Calculated properties

[r2SCAN] cubic zirconium monocarbide: K0 = 231 GPa; vs expt.: bulk modulus 223.1 GPa (rock salt, single crystal, from stiffness constants)
[r2SCAN] lithium zinc thiophosphate [No. 82]: shear modulus G = 17 GPa, modulus of elasticity in tension = 43 GPa
[r2SCAN] discandium carbide (0001) [No. 164]: work function = 3.77 eV
[r²SCAN+U] CuV6O15 [No. 1] (remark: the magnetic order is undecided): largest site-resolved magnetic moment = 0.62 μ_B, saturation magnetic polarisation Js = 0.04 T, abs((N_↑ − N_↓)/(N_↑ + N_↓)) at EF = 100 %
[r2SCAN] ZnCoF6 [No. 148]: shear modulus G = 32 GPa, modulus of elasticity in tension = 70 GPa
[r2SCAN] TiVW2 (331) [No. 225]: work function = 4.34 eV
[a study of an altermagnet's splitting in HSE06 (with r²SCAN's k-mesh correction)] Sr2YOsO6 [P21/c] (remark: from a coarse k-mesh): mean AM spin splitting at the HSE06 level = 0.013 eV
[HISS] MgZn2Te3 [No. 9]: calculated HISS band gap = 2.89 eV, calculated Eg^dir − Eg (HISS) = 0.00 eV
[r²SCAN's harmonic phonons] Rb2Ba(CO3)2 [No. 166]: ΔEg(ZPR) at fixed lattice constants with r²SCAN phonons = -574 meV, electron–phonon band gap shift at 300 K from r2SCAN phonons, excluding thermal expansion = -806 meV
[r2SCAN] Rh2InSi (011) [No. 62]: work function = 4.64 eV
[HSE06] K5AgI4 [I4/mmm]: calculated band-gap energy = 2.06 eV
[r2SCAN] chalcopyrite MgSiAs2 [I-42d]: shear modulus G = 32 GPa, modulus of elasticity in tension = 83.2 GPa
[HSE06] Ca5VO6 [No. 12]: atomic volume = 13.1 Å³/atom
[r2SCAN] Ti2NbPd [Fm-3m]: shear modulus G = 54 GPa, modulus of elasticity in tension = 144 GPa
[r2SCAN] Sc3MgC4 [Immm], (100) surface: work function = 3.01 eV
[r2SCAN] Fe3GaGe2 [No. 191]: K0 = 127 GPa